compound	symmetry	case	functional	remark	result
orthorhombic PtSi	No. 62	free-standing (010) nanofilm (thickness 0.54 nm), 3 atomic layers	r2SCAN	-	density of states at the Fermi level 0.323 states/(eV atom)
cubic Mo	No. 229	free-standing [111] nanowire (d = 0.94 nm), 12 atoms per repeat	PBEsol + non-self-consistent spin-orbit coupling on rescaled r2SCAN geometries	functionals differ widely on its moments	density of states at the Fermi level 1.25 states/(eV atom)
cubic Rh	No. 225	randomly distributed C interstitials, 2.9 per 100 lattice sites	LDA on PBEsol geometries	-	density of states at the Fermi level 1.3 states/(eV atom)
tetragonal MoSi2	No. 139	randomly distributed H interstitials, 3.2 per 100 lattice sites	r2SCAN on PBEsol geometries	-	density of states at the Fermi level 0.080 states/(eV atom)
cubic Al	No. 225	free-standing (110) nanofilm (thickness 0.71 nm), 5 atomic layers	PBEsol on rescaled r2SCAN geometries	-	density of states at the Fermi level 0.321 states/(eV atom)
cubic Ta	No. 229	free-standing [110] nanowire (d = 0.83 nm), 14 atoms per repeat	r2SCAN	magnetic here, unlike the bulk, perhaps spuriously; functionals differ widely on its moments	density of states at the Fermi level 0.521 states/(eV atom)
tetragonal Al3Ti	No. 139	randomly distributed substitutional Al on Ti sites, D022 structure, 3.1 per 100 lattice sites, or 12% of the Ti sites	PBEsol	-	density of states at the Fermi level 0.44 states/(eV atom)
cubic Mo3Si	No. 223	randomly distributed substitutional Si on Mo sites, 12.0 per 100 lattice sites, or 16% of the Mo sites	r2SCAN on PBEsol geometries	-	density of states at the Fermi level 0.50 states/(eV atom)
orthorhombic Ru2Si	No. 62	free-standing (010) nanofilm (thickness 0.4 nm), 2 atomic layers	RPBE on rescaled r2SCAN geometries	-	density of states at the Fermi level 0.712 states/(eV atom)
orthorhombic Al6Re	No. 63	site-exchange disorder, long-range order parameter 0.75, where 1 is ordered and 0 random	LDA on PBEsol geometries	the perfect host distorts too	density of states at the Fermi level 0.34 states/(eV atom); energy above the perfect crystal 0.091 eV/atom
orthorhombic NiSi	No. 62	randomly distributed C interstitials, 12.0 per 100 lattice sites, begun on the site that a learned potential chose	r2SCAN on PBEsol geometries	the interstitials may not be on their most stable site; the lattice partly rebuilt itself on relaxing; a cell changed shape, which a film might not allow	density of states at the Fermi level 0.30 states/(eV atom)
TiSi2	Fddd	antisite disorder, long-range order parameter 0.89, where 1 is ordered and 0 random	r2SCAN on PBEsol geometries	-	density of states at the Fermi level 0.40 states/(eV atom); energy above the perfect crystal 0.113 eV/atom
hexagonal Ru	No. 194	free-standing [0001] nanowire (d = 0.64 nm), 10 atoms per repeat	PBEsol on rescaled r2SCAN geometries	-	density of states at the Fermi level 2.14 states/(eV atom)
RuAl	Pm-3m	free-standing 0.45 nm thick (100) film, 3 atomic layers, both faces Al-terminated	RPBE on rescaled r2SCAN geometries	-	density of states at the Fermi level 0.575 states/(eV atom)
hexagonal WC	No. 187	free-standing [0001] nanowire (d = 0.61 nm), 8 atoms per repeat, as W4C4	PBEsol on rescaled r2SCAN geometries	partly reconstructed from the ideal cut; functionals differ widely on its moments	density of states at the Fermi level 0.655 states/(eV atom)
orthorhombic TiSi	No. 62	free-standing [010] nanowire (d = 0.45 nm), 4 atoms per repeat, as Ti2Si2	RPBE on rescaled r2SCAN geometries	a lower magnetic state may have been missed	density of states at the Fermi level 0.423 states/(eV atom)
tetragonal NbAs	No. 109	free-standing [110] nanowire (d = 0.8 nm), 14 atoms per repeat, as Nb7As7	PBEsol on rescaled r2SCAN geometries	partly reconstructed from the ideal cut	density of states at the Fermi level 0.384 states/(eV atom)
IrAl	Pm-3m	free-standing 4.02 nm thick (110) film, 19 atomic layers	RPBE on rescaled r2SCAN geometries	-	density of states at the Fermi level 0.227 states/(eV atom)
tetragonal Re2Al	No. 139	randomly distributed Re vacancies, 6.2 per 100 lattice sites, or 9% of the Re sites	LDA on PBEsol geometries	-	density of states at the Fermi level 0.51 states/(eV atom)
cubic NiSi2	No. 225	free-standing [110] nanowire (d = 0.47 nm), 5 atoms per repeat, as Ni2Si3	PBEsol on rescaled r2SCAN geometries	its moments gain little, and may vanish with more k-points	density of states at the Fermi level 0.891 states/(eV atom)
orthorhombic HfAl	No. 63	randomly distributed Al vacancies, 6.2 per 100 lattice sites, or 12% of the Al sites	PBEsol	-	density of states at the Fermi level 0.71 states/(eV atom)
cubic Cu	No. 225	free-standing (110) nanofilm (thickness 0.88 nm), 7 atomic layers	RPBE on rescaled r2SCAN geometries	-	density of states at the Fermi level 0.313 states/(eV atom)
cubic TiN	No. 225	free-standing [110] nanowire (d = 0.75 nm), 14 atoms per repeat, as Ti7N7	PBEsol on rescaled r2SCAN geometries	-	density of states at the Fermi level 0.475 states/(eV atom)
hexagonal TaN	No. 187	free-standing [10-10] nanowire (d = 0.57 nm), 12 atoms per repeat, as Ta6N6	RPBE on rescaled r2SCAN geometries	run without spin, though it may be magnetic	density of states at the Fermi level (broadened, with the Fermi level inside its gap) 0.0353 states/(eV atom)